First-principles data

## Ba3SrSb2O9 (P-1), antisite strontium on the barium sublattice, 2i site, fractional coordinates 0.01, 1.0, 0.25, growth regime where this defect forms most readily
r2SCAN with HSE06 band edges results
defect formation energy ΔHD,q (q = 0, EF = EV): 0.04 eV
defect formation energy ΔHD,q (q = -1, EF = EV): 5.03 eV
defect formation energy ΔHD,q (q = -2, EF = EV): 8.92 eV

## MgSc2S4 (Fd-3m), Zr on Sc's site
r2SCAN with HSE06 band edges results
remark: further charges may be stable
number of unpaired electrons in the +1 charge state: 0.00
number of unpaired electrons in the 0 charge state: 1